Simulation summary

S-for-Si substitution at the graded interface of SiO2 with (110)-oriented Si, 0.8×10¹⁴/cm² by r2SCAN (remark: another sort of site lies lower; a nearly equal site gives another shift; an idealized interface; this method failed its lab check) → segregation energy (from the interior of Si) -1.15 eV, potential step from the dopant (rise of SiO2's bands against Si's) -0.18 eV
Ge- or Si-site La at the SiO2-on-Si0.75Ge0.25(001) interface, 0.83×10¹⁴/cm² by r2SCAN (remark: an idealized interface; this method failed its lab check) → segregation energy (from the interior of Si0.75Ge0.25) -2.10 eV
Cl interstitial at the WSi2(110)/Si(111) interface, 1.95×10¹⁴/cm² by HSE06 (remark: another sort of site lies lower; the contact is strongly strained; a lone dopant may differ; an idealized interface; the same calculation in r2SCAN failed its lab check) → segregation energy (from the interior of Si) -2.16 eV, segregation energy (from the interior of WSi2) -9.44 eV